{"compound": "AgCuAl₂Te₄", "space_group": "I-42m", "method": "HSE06 with spin–orbit coupling", "Seebeck coefficient along a at zero doping and T = 900 K [μV K⁻¹]": -406, "undoped c-axis Seebeck coefficient at 900 K [μV K⁻¹]": -299}
{"compound": "WO₃", "space_group": "Pbcm", "method": "r2SCAN with spin–orbit coupling", "Seebeck coefficient along a at zero doping and T = 900 K [μV K⁻¹]": 1130, "intrinsic Seebeck coefficient along the b axis at 900 K [μV K⁻¹]": -693, "undoped c-axis Seebeck coefficient at 900 K [μV K⁻¹]": -730}
{"compound": "Ga4AlSb5", "space_group": "R3m", "method": "r2SCAN with spin–orbit coupling", "remark": "The undoped crystal's own electrons and holes change the coefficient by 10 μV/K or more up to 10¹⁸ per cm³ at 600 K and up to 10¹⁹ at 900 K, and the second set's often at heavier doping and lower temperature too. Those values, of which some even have their sign reversed, hang on the gap, and on giving electrons and holes the same relaxation time. r2SCAN usually makes a gap too narrow. HSE06 gives these bands a gap of 0.76 eV", "Seebeck coefficient α at 300 K without doping [μV K⁻¹]": -502, "Seebeck coefficient α at 600 K without doping [μV K⁻¹]": -269, "Seebeck coefficient α at 900 K without doping [μV K⁻¹]": -213}
{"compound": "Cu2ZnSiSe4", "space_group": "I-42m", "method": "HSE06 with spin–orbit coupling", "Seebeck coefficient along a at zero doping and T = 900 K [μV K⁻¹]": -535, "undoped c-axis Seebeck coefficient at 900 K [μV K⁻¹]": -526}
{"compound": "Ag₂HgGeSe₃S", "space_group": "Cm", "method": "r2SCAN with spin–orbit coupling", "remark": "The undoped crystal's own electrons and holes change the coefficient by 10 μV/K or more up to 10¹⁹ per cm³ at 600 K and up to 10²⁰ at 900 K, and the second set's often at heavier doping and lower temperature too. Those values, of which some even have their sign reversed, hang on the gap, and on giving electrons and holes the same relaxation time. r2SCAN usually makes a gap too narrow. HSE06 gives these bands a gap of 0.82 eV", "Seebeck coefficient α at 300 K without doping [μV K⁻¹]": -339, "Seebeck coefficient α at 600 K without doping [μV K⁻¹]": -190, "Seebeck coefficient α at 900 K without doping [μV K⁻¹]": -136}
{"compound": "ScPtP", "space_group": "Pnma", "method": "HSE06 with spin–orbit coupling", "Seebeck coefficient along a at zero doping and T = 300 K [μV K⁻¹]": -23, "Seebeck coefficient along a at zero doping and T = 600 K [μV K⁻¹]": -45, "Seebeck coefficient along a at zero doping and T = 900 K [μV K⁻¹]": -56, "intrinsic Seebeck coefficient along the b axis at 300 K [μV K⁻¹]": 2, "intrinsic Seebeck coefficient along the b axis at 600 K [μV K⁻¹]": -2, "intrinsic Seebeck coefficient along the b axis at 900 K [μV K⁻¹]": -8}
{"compound": "BaSi₂P₂", "space_group": "P4₂mc", "method": "r2SCAN with spin–orbit coupling", "remark": "The undoped crystal's own electrons and holes change the coefficient by 10 μV/K or more up to 10¹⁸ per cm³ at 900 K, and the second set's often at heavier doping and lower temperature too. Those values hang on the gap, and on giving electrons and holes the same relaxation time. r2SCAN usually makes a gap too narrow. HSE06 gives these bands a gap of 1.33 eV", "Seebeck coefficient α at 600 K without doping [μV K⁻¹]": 108, "Seebeck coefficient α at 900 K without doping [μV K⁻¹]": 35}
{"compound": "In₂SeS₂", "space_group": "P-3m1", "method": "r2SCAN with spin–orbit coupling", "remark": "The undoped crystal's own electrons and holes change the coefficient by 10 μV/K or more up to 10¹⁸ per cm³ at 600 K and up to 10²⁰ at 900 K, and the second set's often at heavier doping and lower temperature too. Those values, of which some even have their sign reversed, hang on the gap, and on giving electrons and holes the same relaxation time. r2SCAN usually makes a gap too narrow. HSE06 gives these bands a gap of 1.02 eV", "Seebeck coefficient along a at zero doping and T = 600 K [μV K⁻¹]": -475, "Seebeck coefficient along a at zero doping and T = 900 K [μV K⁻¹]": -324, "undoped c-axis Seebeck coefficient at 600 K [μV K⁻¹]": -18, "undoped c-axis Seebeck coefficient at 900 K [μV K⁻¹]": -20}
{"compound": "Ag₃BO₃", "space_group": "R-3c", "method": "r2SCAN with spin–orbit coupling", "remark": "The undoped crystal's own electrons and holes change the coefficient by 10 μV/K or more up to 10¹⁸ per cm³ at 900 K, and the second set's often at heavier doping and lower temperature too. Those values hang on the gap, and on giving electrons and holes the same relaxation time. r2SCAN usually makes a gap too narrow. HSE06 gives these bands a gap of 2.20 eV", "Seebeck coefficient α at 900 K without doping [μV K⁻¹]": -553}
{"compound": "Zn₂SnSiP₄", "space_group": "I-4", "method": "HSE06 with spin–orbit coupling", "Seebeck coefficient α at 900 K without doping [μV K⁻¹]": 93}
{"compound": "Na2ZrSe3", "space_group": "C2/m", "method": "r2SCAN with spin–orbit coupling", "undoped Seebeck coefficient along the best-conducting direction at 900 K [μV K⁻¹]": 228, "intrinsic Seebeck coefficient along the second most conductive axis at 900 K [μV K⁻¹]": 296, "Seebeck coeff. (intrinsic, 3rd most conductive direction, 900 K) [μV K⁻¹]": -128}
{"compound": "body-centered cubic Ag₃PO₄", "method": "r2SCAN with spin–orbit coupling", "remark": "The undoped crystal's own electrons and holes change the coefficient by 10 μV/K or more up to 10¹⁸ per cm³ at 600 K and up to 10²⁰ at 900 K, and the second set's often at heavier doping and lower temperature too. Those values, of which some even have their sign reversed, hang on the gap, and on giving electrons and holes the same relaxation time. r2SCAN usually makes a gap too narrow. HSE06 gives these bands a gap of 1.76 eV", "Seebeck coefficient α at 300 K without doping [μV K⁻¹]": -580, "Seebeck coefficient α at 600 K without doping [μV K⁻¹]": -307, "Seebeck coefficient α at 900 K without doping [μV K⁻¹]": -232}
{"compound": "NaMgSb", "space_group": "P4/nmm", "method": "HSE06 with spin–orbit coupling", "Seebeck coefficient α at 900 K without doping [μV K⁻¹]": -190}
{"compound": "AgGaSnTe₄", "space_group": "I-4", "method": "HSE06 with spin–orbit coupling", "Seebeck coefficient α at 600 K without doping [μV K⁻¹]": 17, "Seebeck coefficient α at 900 K without doping [μV K⁻¹]": -7}
{"compound": "Re₂SbO₆", "space_group": "C2/c", "method": "r2SCAN with spin–orbit coupling", "remark": "The undoped crystal's own electrons and holes change the coefficient by 10 μV/K or more up to 10²¹ per cm³ at 300 K, up to 10²¹ at 600 K and up to 10²¹ at 900 K, and the second set's often at heavier doping and lower temperature too. Those values, of which some even have their sign reversed, hang on the overlap, and on giving electrons and holes the same relaxation time. r2SCAN can close a real gap. HSE06 gives these bands no gap", "Seebeck coeff. (intrinsic, 3rd most conductive direction, 300 K) [μV K⁻¹]": -2, "Seebeck coeff. (intrinsic, 3rd most conductive direction, 600 K) [μV K⁻¹]": 2, "Seebeck coeff. (intrinsic, 3rd most conductive direction, 900 K) [μV K⁻¹]": 6}
{"compound": "Rb₄OBr₂", "space_group": "I4/mmm", "method": "r2SCAN with spin–orbit coupling", "remark": "The undoped crystal's own electrons and holes change the coefficient by 10 μV/K or more up to 10¹⁹ per cm³ at 900 K, and the second set's often at heavier doping and lower temperature too. Those values hang on the gap, and on giving electrons and holes the same relaxation time. r2SCAN usually makes a gap too narrow. HSE06 gives these bands a gap of 1.71 eV", "Seebeck coefficient along a at zero doping and T = 600 K [μV K⁻¹]": -256, "Seebeck coefficient along a at zero doping and T = 900 K [μV K⁻¹]": -162, "undoped c-axis Seebeck coefficient at 600 K [μV K⁻¹]": -814, "undoped c-axis Seebeck coefficient at 900 K [μV K⁻¹]": -566}
{"compound": "Sr2ZnHfS5", "space_group": "Cmc21", "method": "HSE06 with spin–orbit coupling", "Seebeck coefficient α at 900 K without doping [μV K⁻¹]": -540}
{"compound": "Ge2TeSe", "space_group": "R-3m", "method": "r2SCAN with spin–orbit coupling", "remark": "The undoped crystal's own electrons and holes change the coefficient by 10 μV/K or more up to 10¹⁸ per cm³ at 600 K and up to 10¹⁹ at 900 K, and the second set's often at heavier doping and lower temperature too. Those values hang on the gap, and on giving electrons and holes the same relaxation time. r2SCAN usually makes a gap too narrow. HSE06 gives these bands a gap of 0.44 eV", "Seebeck coefficient along a at zero doping and T = 300 K [μV K⁻¹]": 144, "Seebeck coefficient along a at zero doping and T = 600 K [μV K⁻¹]": 74, "Seebeck coefficient along a at zero doping and T = 900 K [μV K⁻¹]": 32, "undoped c-axis Seebeck coefficient at 300 K [μV K⁻¹]": 274, "undoped c-axis Seebeck coefficient at 600 K [μV K⁻¹]": 126, "undoped c-axis Seebeck coefficient at 900 K [μV K⁻¹]": 73}
{"compound": "Pb₆S₅", "space_group": "C2/m", "method": "HSE06 with spin–orbit coupling", "undoped Seebeck coefficient along the best-conducting direction at 300 K [μV K⁻¹]": 30, "undoped Seebeck coefficient along the best-conducting direction at 600 K [μV K⁻¹]": 73, "undoped Seebeck coefficient along the best-conducting direction at 900 K [μV K⁻¹]": 93, "intrinsic Seebeck coefficient along the second most conductive axis at 300 K [μV K⁻¹]": -30, "intrinsic Seebeck coefficient along the second most conductive axis at 600 K [μV K⁻¹]": -64, "intrinsic Seebeck coefficient along the second most conductive axis at 900 K [μV K⁻¹]": -76}
{"compound": "AgIrS2", "space_group": "P21/m", "method": "HSE06 with spin–orbit coupling", "Seebeck coefficient α at 900 K without doping [μV K⁻¹]": -461}
{"compound": "BaSe₃", "space_group": "P-42₁m", "method": "HSE06 with spin–orbit coupling", "Seebeck coefficient α at 900 K without doping [μV K⁻¹]": -600}
{"compound": "Zr₃Pd₄Bi₂Sb₂", "space_group": "I-42m", "method": "r2SCAN with spin–orbit coupling", "remark": "The undoped crystal's own electrons and holes change the coefficient by 10 μV/K or more up to 10¹⁸ per cm³ at 600 K and up to 10¹⁹ at 900 K, and the second set's often at heavier doping and lower temperature too. Those values, of which some even have their sign reversed, hang on the gap, and on giving electrons and holes the same relaxation time. HSE06 gives these bands a gap of 0.58 eV", "Seebeck coefficient along a at zero doping and T = 300 K [μV K⁻¹]": -117, "Seebeck coefficient along a at zero doping and T = 600 K [μV K⁻¹]": 21, "Seebeck coefficient along a at zero doping and T = 900 K [μV K⁻¹]": 23, "undoped c-axis Seebeck coefficient at 300 K [μV K⁻¹]": -812, "undoped c-axis Seebeck coefficient at 600 K [μV K⁻¹]": -499, "undoped c-axis Seebeck coefficient at 900 K [μV K⁻¹]": -340}
{"compound": "Mg2Ge2As3P", "space_group": "C2", "method": "HSE06 with spin–orbit coupling", "Seebeck coefficient α at 900 K without doping [μV K⁻¹]": -242}
{"compound": "ordered Ba₁.₅Sr₀.₅Si", "space_group": "Pmc2₁", "method": "HSE06 with spin–orbit coupling", "Seebeck coefficient α at 300 K without doping [μV K⁻¹]": -158, "Seebeck coefficient α at 600 K without doping [μV K⁻¹]": -140, "Seebeck coefficient α at 900 K without doping [μV K⁻¹]": -162}